First-principles data

Crystal; Functional; Remark; Result
SrSnO3/LaAl0.25Sc0.75O3 on LaAl0.25Sc0.75O3(001); a dielectric-dependent hybrid+SOC; -; "VBM of SrSnO₃ relative to LaAl₀.₂₅Sc₀.₇₅O₃ -0.718 eV; calculated band gap Eg of SrSnO₃ 4.54 eV; calculated band gap Eg of LaAl₀.₂₅Sc₀.₇₅O₃ 6.28 eV"
junction between InAs₀.₁₈₇₅P₀.₆₈₇₅Sb₀.₁₂₅ and In₀.₈₇₅Ga₀.₁₂₅As₀.₃₁₂₅Sb₀.₆₈₇₅, coherently strained to (001)-oriented GaSb; HSE06+SOC; a layer has next to no gap; "VBM of InAs₀.₁₈₇₅P₀.₆₈₇₅Sb₀.₁₂₅ relative to In₀.₈₇₅Ga₀.₁₂₅As₀.₃₁₂₅Sb₀.₆₈₇₅ -0.661 eV; calculated band gap Eg of InAs₀.₁₈₇₅P₀.₆₈₇₅Sb₀.₁₂₅ 0.600 eV"
junction between LaScO₃ and SrHfO₃, coherently strained to (001)-oriented KNbO₃; a dielectric-dependent hybrid+SOC; -; "VBM of LaScO₃ relative to SrHfO₃ 0.541 eV; calculated band gap Eg of LaScO₃ 6.20 eV; calculated band gap Eg of SrHfO₃ 6.32 eV"
junction between LaGa₀.₅Sc₀.₅O₃ and Y₀.₅Bi₀.₅LuO₃, coherently strained to (001)-oriented BaTiO₃; a dielectric-dependent hybrid+SOC; -; "VBM of LaGa₀.₅Sc₀.₅O₃ relative to Y₀.₅Bi₀.₅LuO₃ -1.07 eV; calculated band gap Eg of LaGa₀.₅Sc₀.₅O₃ 6.51 eV; calculated band gap Eg of Y₀.₅Bi₀.₅LuO₃ 4.01 eV"
junction between GaAs and In₀.₂₅Ga₀.₇₅As₀.₀₆₂₅P₀.₉₃₇₅, coherently strained to (001)-oriented GaAs; HSE06+SOC; -; "VBM of GaAs relative to In₀.₂₅Ga₀.₇₅As₀.₀₆₂₅P₀.₉₃₇₅ 0.352 eV; calculated band gap Eg of GaAs 1.30 eV"
GaAs0.9375Sb0.0625/Ge on Ge(110); HSE06+SOC; -; "VBM of GaAs₀.₉₃₇₅Sb₀.₀₆₂₅ relative to Ge -0.463 eV; calculated band gap Eg of GaAs₀.₉₃₇₅Sb₀.₀₆₂₅ 1.15 eV; calculated band gap Eg of Ge 0.716 eV"
junction between ZnMgSe (Zn content 81.25%) and In₀.₁₂₅Al₀.₂₅Ga₀.₆₂₅As, coherently strained to (110)-oriented Ge; HSE06+SOC; -; "VBM of Zn₀.₈₁₂₅Mg₀.₁₈₇₅Se relative to In₀.₁₂₅Al₀.₂₅Ga₀.₆₂₅As -1.03 eV; calculated band gap Eg of Zn₀.₈₁₂₅Mg₀.₁₈₇₅Se 2.50 eV; calculated band gap Eg of In₀.₁₂₅Al₀.₂₅Ga₀.₆₂₅As 1.50 eV"
junction between InGaN (In content 25%) and GaN, coherently strained to (0001)-oriented ZnO; HSE06+SOC; this method failed a lab check: barrier for holes; VBM of In₀.₂₅Ga₀.₇₅N relative to GaN 0.172 eV